Calculations on GeSi5C5Sn (P3m1) with DFT-r2SCAN yield a lowest optical phonon at the zone centre (negative if imaginary) of 77.55 cm⁻¹. Calculations on ZrTiW4Mo6 (C2/m) with DFT-PBEsol yield a lowest optical phonon at the zone centre (negative if imaginary) of 117.7 cm⁻¹. Calculations on Mg2ScSn (P4/mmm) (+2.4% biaxial strain in the (001) plane) with DFT-PBEsol yield a lowest optical phonon at the zone centre (negative if imaginary) of 138.1 cm⁻¹. Calculations on tetragonal LaCu2BiO2S2 (P4mm, No. 99) with SevenNet-l3i5 (machine-learned potential) yield a lowest optical phonon at the zone centre (negative if imaginary) of 37.95 cm⁻¹. With MACE-MPA-0 (machine-learned potential), we obtain for AgCuGa2O4 (P-6m2) (at 4.5 GPa) a lowest optical phonon at the zone centre (negative if imaginary) of 46.18 cm⁻¹. With SG4, we obtain for NiAs-type BaO (P6_3/mmc, No. 194) a lowest optical phonon at the zone centre (negative if imaginary) of 80.58 cm⁻¹, a mean electronic relative permittivity of 4.686, a long-wavelength refractive index (mean over directions) of 2.165 and a birefringence (extraordinary less ordinary index) of 0.060. In the lab, BaO (Fm-3m) shows an electronic permittivity of 4 (square of refractive index). In the lab, BaO (rock-salt, Fm-3m) shows a refractive index of 1.98 (at 589 nm). With DFT-r2SCAN, we obtain for rhombohedral Ca3SeO6 (R-3, No. 148) a lowest optical phonon at the zone centre (negative if imaginary) of 127.5 cm⁻¹. With DFT-r2SCAN, we obtain for cubic Ca3SiO5 (P-43m, No. 215) (lattice parameters set to Ca3GeO5 values) a lowest optical phonon at the zone centre (negative if imaginary) of 156.0 cm⁻¹, a mean electronic relative permittivity of 3.086, a long-wavelength refractive index (mean over directions) of 1.757 and a birefringence (extraordinary less ordinary index) of 0.000. Experimentally, unstrained Ca3SiO5 (alite) has a refractive index of 1.718 (at 589 nm). Experimentally, unstrained Ca3SiO5 (phase not stated) has a size of the birefringence of 0.009.